Calculated properties

Q: What does PBEsol give for Cd2Hg2ZnS5 in R3m (+1.5% biaxial strain in the (0001) plane, other dimensions held)?
A: The lowest optical phonon at the zone centre (negative if imaginary) is 23.04 cm⁻¹.

Task: estimate the TM result for Ba2AgGa in R3m.
Answer: density of states within about 0.2 eV of the Fermi level 0.785 states/eV per atom

Q: What does HSE06 give for antiperovskite Co₃PdN (remark: without LO-TO splitting)?
A: The highest zone-center phonon frequency is 627 cm⁻¹.

Q: What does r²SCAN give for HfZrCu₂ in P4mm?
A: The volume is 17.0 Å³ per atom.